Calculated properties

1. clean ruthenium (0001) surface, reaction RuCp2 → C10H9Ru* + H* (by C-H scission; RuCp2 = bis(cyclopentadienyl)ruthenium) at a full inhibitor layer of ethanol (bound by EtOH → C2H5O* + ½ H2; 5.7 per nm²), less one molecule per cell,, supercell area of 1.57 nm²: rev-vdW-DF2//r2SCAN+rVV10 (remark: not checked against measurements; the inhibitors move aside, over an unknown barrier; the top may be a constrained point on the way into the layer) ΔE‡ relative to the separated reactants -0.17 eV, inhibitor-induced shift in transition-state energy (inhibited minus uninhibited surface, each at its best site) 1.55 eV
2. Al2O3 glass, reaction Al-O + NH3 → Al-NH2 + H-O of one molecule with one Al-O bond, for one representative 1.77 Å Al–O bond, attacked Al coordinated by 4 O, leaving O by 3 Al, at 115° and 118° to the breaking bond: rev-vdW-DF2 on r2SCAN+rVV10 geometries (remark: barely checked against measurements; a learned potential made the glass; other bonds change too; probably about 0.2 eV too low, to judge by coupled cluster on molecules; the search is unsure in glasses with a metal; the attacked bond doesn't fully break; a higher saddle may lie on the way) TS energy (relative to the isolated molecule and bare glass) 2.57 eV
3. a-SiO2 with an OH site density of 4.1 sites/nm², reaction O-H* + MoCl5 → O-MoCl4* + HCl at a full inhibitor layer of (3-aminopropyl)triethoxysilane (bound by APTES + H* → SiC7H18NO2* + C2H6O; 1.4 per nm²), less one molecule per cell,, supercell area of 1.45 nm²: HSE06-D3(BJ)//r2SCAN+rVV10 (remark: not checked against measurements; an unconfirmed saddle; one patch of a glass that a learned potential made; the slab has a lower form) ΔE‡ relative to the separated reactants -0.45 eV, activation barrier from the adsorbed state 1.06 eV, inhibitor-induced shift in transition-state energy (inhibited minus uninhibited surface, each at its best site) 0.06 eV
4. amorphous Si3N4 surface with 4.3 NH2 nm⁻² and 4.3 NH nm⁻², reaction N-H* + Mo(NtBu)2(NMe2)2 → N-Mo(NtBu)2(NMe2)* + HNMe2 (Mo(NtBu)2(NMe2)2 = bis(tert-butylimido)bis(dimethylamido)molybdenum) at a full inhibitor layer of acetic acid (bound by AcOH + NH2* → C2H3O2* + NH3; 4.3 per nm²), supercell area of 1.16 nm²: ωB97M-V//r2SCAN+rVV10 (remark: not checked against measurements; an unconfirmed saddle; its edge-sharing tetrahedra may be unusually reactive; one patch of a glass that a learned potential made; the slab has a lower form) ΔE‡ relative to the separated reactants 0.98 eV, inhibitor-induced shift in transition-state energy (inhibited minus uninhibited surface, each at its best site) 1.40 eV
5. clean tungsten (110) surface, reaction Mo(MeCp)(CO)2(NO) → O* + C8H7MoNO2* (Mo(MeCp)(CO)2(NO) = dicarbonyl(methylcyclopentadienyl)(nitrosyl)molybdenum) at a full inhibitor layer of (dimethylamino)trimethylsilane (bound by SiMe3(NMe2) → SiC5H14N* + ½ H2; 2.0 per nm²), supercell area of 1.48 nm²: optB88-vdW//r2SCAN+rVV10 (remark: not checked against measurements; the inhibitors move aside, over an unknown barrier; the top may be a constrained point on the way into the layer) ΔE‡ relative to the separated reactants -0.07 eV
6. clean (100) surface of TiN, reaction Mo(PhEt)2 → Mo(PhEt)* + PhEt* (Mo(PhEt)2 = bis(ethylbenzene)molybdenum) at a full inhibitor layer of butanethiol (bound by BuSH → C4H9S* + ½ H2; 5.6 per nm²), less one molecule per cell,, supercell area of 1.78 nm²: rev-vdW-DF2//r2SCAN+rVV10 (remark: not checked against measurements; a structure isn't fully relaxed; from a constrained structure, not a true saddle; the inhibitors move aside, over an unknown barrier; the reference layer relaxed to a lower form) ΔE‡ relative to the separated reactants 7.81 eV, inhibitor-induced shift in transition-state energy (inhibited minus uninhibited surface, each at its best site) 7.60 eV